Calculated properties

compound; space group; case; functional; remark; orbital magnetoresistance with the field perpendicular to the current (three-axis average, field × mean free path = 100 T nm) [%]; orbital magnetoresistance with the field perpendicular to the current (three-axis average, field × mean free path = 1000 T nm) [%]; three-axis-averaged longitudinal orbital magnetoresistance at Bλ = 100 T·nm [%]; three-axis-averaged longitudinal orbital magnetoresistance at Bλ = 1000 T·nm [%]
tetragonal Ta₅Ge₃; I4/mcm; r2SCAN-optimized geometry; PBEsol + Boltzmann transport with a constant mean free path; not checked against measurements; 4.2; 76; 2.1; 31
triclinic IrTe2; P-1; r2SCAN structure, axes a < b < c; PBEsol + Boltzmann transport with a constant mean free path; "not checked against measurements; without dispersion, so weakly bound layers or chains may lie too far apart"; 3.5; 92; 1.6; 28
CaCoSi; P4/nmm; r2SCAN structure; PBEsol + Boltzmann transport with a constant mean free path; "not checked against measurements; without dispersion, so weakly bound layers or chains may lie too far apart"; 0.68; 20; 0.17; 4.7
tetragonal YAu₂; I4/mmm; r2SCAN-optimized geometry; r2SCAN + Boltzmann transport with a constant mean free path; not checked against measurements; 0.48; 20; 0.25; 12
Hf5Ge3; P63/mcm; r2SCAN structure; r2SCAN + Boltzmann transport with a constant mean free path; not checked against measurements; 2.2; 43; 0.93; 15
WC-type MoC; -; r2SCAN-optimized geometry; PBEsol + Boltzmann transport with a constant mean free path; not checked against measurements; 0.40; 25; 0.027; 0.82
orthorhombic La₄C₂Br₅; Immm; crystal structure from r²SCAN, cell edges a, b, c in order of increasing length; LAK + Boltzmann transport with a constant mean free path; "not checked against measurements; without dispersion, so weakly bound layers or chains may lie too far apart"; 0.77; 51; 0.32; 8.9
tetragonal LaAlGe; I4₁md; r2SCAN-optimized geometry; r2SCAN with spin–orbit coupling + Boltzmann transport with a constant mean free path; not checked against measurements; 10; 290; 2.2; 23